Simulation summary

In3P2As (space group Imm2) by GFN1-xTB (tight binding) (remark: without LO-TO splitting) → maximum zone-center phonon frequency (no LO-TO splitting) 340 cm^-1
In2SeS, free-standing 2D crystal, +3% in-plane biaxial strain by r²SCAN (remark: doubtful) → ionization energy 6.30 eV
ScHf5 (space group P-62m) by r²SCAN → electronic density of states near the Fermi level (within about 0.2 eV) 0.627 states/eV per atom
perovskite SrVO3, ferromagnetic by HSEsol (remark: doubtful) → largest single-site spin moment (m_max) 1.051 μ_B
chalcopyrite-type zinc germanium phosphide, -3% (001) biaxial strain by r²SCAN → out-of-plane strain normal to (001) 2.647 %
cadmium sulfide (CdS) (space group P63mc), -0.75% strain applied along the [0001] axis by HSE06@PBE → calculated E_g 2.06 eV; vs measured: unstrained CdS (phase not stated): band gap = 2.4 eV (bulk macrocrystals)
MgCo3O4 (space group Cm) by PBE → volumetric mass density 4.618 g/cm^3, average nearest-neighbor distance ⟨d_NN⟩ 1.969 Å, a 11.84 Å, lattice parameter b 3.260 Å, lattice parameter c 5.611 Å, cell angle beta (conventional cell) 118.3 degrees
La2Mn2O3Se2 (space group I4/mmm), -1% strain applied along the [100] axis by MACE-MPA-0 (machine-learned potential) → average volume per atom 18.7 Å^3/atom